Calculated properties

Pd3Ag3LiO8 (space group C2/m) / r2SCAN shifted to the HSE06 gap / principal index of refraction at λ = 589 nm with vibration direction 37° from c: 3.13 / b-axis refractive index at 589 nm: 3.22 / n(589 nm) at 10° from the a axis: 3.28
ZnPtMg (space group P-62m) / r2SCAN meta-GGA / computed band gap in the presence of spin-orbit coupling: 0.00 eV
Rb2SeS2 (space group Cmc21) / r2SCAN + spin-orbit coupling / E_g (r2SCAN+SOC): 1.37 eV
CrSnSeF2 (space group P4/mmm) / r2SCAN meta-GGA / electric field gradient (EFG) V_zz at fluorine nuclei: 11.1 ×10²¹ V/m² / EFG asymmetry (F): 0.04